{"formula": "MoN", "sg": "Pnma", "case": "Pd migration by the interstitial mechanism, axes b < c < a", "xc": "r2SCAN", "q_Bader(Pd) at the transition state [e]": 0.01, "Pd magnetic moment at the saddle point [μ_B]": 0, "relaxation volume ΔV_rel at the transition state [Å^3]": 24.1, "shortest Pd–N separation in the transition-state geometry [Å]": 1.86, "shortest Pd–Mo separation in the transition-state geometry [Å]": 2.23}
{"formula": "an extra Pd atom in hydrogenated amorphous silicon carbonitride (SiCN:H) with 39% H", "case": "charge -1, mean over cells' lowest sites", "xc": "r2SCAN", "remark": "the glass is a bond-switching model", "Bader effective charge of Pd, positive for electron loss [e]": -0.42, "total magnetization [μ_B]": 1}